Simulation summary

Co3PdFe intermetallic (No. 63); r2SCAN; magnetization M: 1.69 μ_B/atom
zirconium titanium cobalt germanide (ZrTi3Co4Ge4) (No. 6); r2SCAN; DOS near EF (about ±0.4 eV): 0.708 states/eV per atom; ZrCoGe–TiCoGe mixing energy (Pnma endmembers as reference): 10.49 meV per atom
K2Rh2SeS3 (No. 8); PBEsol; speed of sound (longitudinal, polycrystalline): 4.958 km s⁻¹; shear sound speed (polycrystalline): 2.747 km s⁻¹; Debye temperature from elastic constants: 333.4 K
zirconium oxide (ZrO2) (No. 29), (110)-oriented surface, d_slab = 3.6 Å; LDA; ionisation energy: 6.26 eV
BaMg4Ge2Si (No. 123), neutral Ge vacancy, calculated in a cell of 32 atoms; LDA; DOS near EF (about ±0.4 eV): 0.215 states/eV per atom
radium beryllium phosphide (RaBe2P2) (No. 139), (100)-oriented surface, d_slab = 9.4 Å; HSE06; ionisation energy: 4.17 eV
zirconium tin sulfide (ZrSnS4) (No. 11), sheet, layer number N = 1; MACE-MPA-0+D3(BJ) (machine-learned potential); energy of cleavage: 0.41 J m⁻²
ScAuIn (P-62m), (10-10) surface, 4.4 Å film; r2SCAN; DOS near EF (about ±0.2 eV): 1.048 states/eV per atom
mercury zinc telluride (HgZn4Te5) (No. 119), (100)-oriented surface, d_slab = 6.5 Å; r²SCAN+D3(BJ)+SOC (remark: doubtful: it includes the strain energy of another functional's geometry); surface formation energy: 0.41 J m⁻²
RbNaCdO2, (001) film, about 7 Å thick (on the ordered crystal's own axes); LDA; ionisation energy: 3.99 eV
Pb3Sn2S3Se2 (No. 107), (110)-oriented surface, d_slab = 11.8 Å; PET-MAD-S 1.6 (machine-learned potential); surface formation energy: 0.10 J m⁻²
MgScGa intermetallic (No. 194), (10-10)-oriented surface, d_slab = 16.4 Å; r²SCAN+SOC; calculated band gap Eg: 0.00 eV
La2RhGa intermetallic (No. 11); SG4; calculated band gap Eg: 0.00 eV
lanthanum yttrium oxide (La7YO12) (No. 6); r2SCAN; ΔEf: -3.68 eV/atom
calcium magnesium selenide (Ca2MgSe3) (No. 71), (100)-oriented surface, d_slab = 6.1 Å; vdW-DF3-opt1; ionisation energy: 4.28 eV
bismuth indium fluoride (BiInF6) (No. 148), (11-20)-oriented surface, d_slab = 11.7 Å; BEEF-vdW; ionisation energy: 8.92 eV
MnCo3Ru2 intermetallic (No. 38); PBEsol; average volume per atom: 11.2 A^3/atom
Y2RhPd intermetallic (No. 123), neutral Pd vacancy, calculated in a cell of 32 atoms; r²SCAN+SOC; DOS near EF (about ±0.4 eV): 0.552 states/eV per atom
Sr2Ni3 intermetallic (No. 164), (10-10)-oriented surface, d_slab = 7.0 Å; WC; magnetization M: 0.21 μ_B/atom
Au8CdCu5Zn2 intermetallic (No. 8), two dopants in close proximity; r²SCAN+SOC; DOS near EF (about ±0.4 eV): 0.296 states/eV per atom
monoclinic indium orthovanadate (No. 12), Hf incorporated on the vanadium sublattice (site 1 of 2), 1 out of 4; HSE06; lattice parameter along the a axis: 9.951 Å; b lattice parameter: 10.00 Å; unit-cell parameter c: 7.063 Å; average distance from the dopant site to its 4 nearest neighbors: 2.002 Å; per-atom volume change ΔV/V0: 2.086 %
CaAu2AgZn2 intermetallic (No. 164), (10-10)-oriented surface, d_slab = 7.7 Å; HSE06; workfunction: 4.30 eV
Zr3Ni4Sb2As2 (Fmm2), neutral Sb vacancy, 33-atom cell, from the pure elements; PBEsol (remark: doubtful: it relaxed to a cell whose proportions differ from the given one's by over 8%); formation enthalpy: 4.35 eV
titanium(II) chloride (TiCl2) (No. 12); rev-vdW-DF2; average volume per atom: 19.6 A^3/atom
Mg6InGa5 intermetallic (No. 12), neutral Mg vacancy (next to 6 Ga, 2 In and 4 Mg), calculated in a cell of 24 atoms; HSE12s; DOS near EF (about ±0.4 eV): 0.338 states/eV per atom
magnesium zirconium titanium nitride (Mg2ZrTiN4) (No. 10), Nb incorporated on the Zr sublattice, 1 out of 4; rev-vdW-DF2 (remark: doubtful: it includes the strain energy of another functional's geometry); substitution energy: 1.19 eV
Sc5MnCu4 intermetallic (No. 123), (110)-oriented surface, d_slab = 9.0 Å; r2SCAN (remark: doubtful); workfunction: 3.44 eV
SnSbTe3 (P-1), neutral Te-on-Sn antisite, 30-atom cell; LDA; DOS near EF (about ±0.4 eV): 0.395 states/eV per atom
barium strontium iron oxide (Ba2SrFe3O9) (No. 164); r²SCAN+rVV10 (remark: doubtful: it includes the strain energy of another functional's geometry); BaFeO3–SrFeO3 mixing energy (Pm-3m endmembers as reference): 6.248 meV per atom
cubic titanium trialuminide, Au incorporated on the Al sublattice, 1 out of 24; PBEsol; DOS near EF (about ±0.4 eV): 0.526 states/eV per atom
Pt3AuZn4 intermetallic (No. 123), Fe incorporated on the Pt sublattice (site 2 of 2), 1 out of 12; r2SCAN; lattice parameter along the a axis: 2.852 Å; unit-cell parameter c: 14.26 Å; average distance from the dopant site to its 12 nearest neighbors: 2.710 Å; per-atom volume change ΔV/V0: -0.351 %
BeCd2O3 (Cmc21), (110) surface, 5.0 Å film; HSE06; EA: 3.64 eV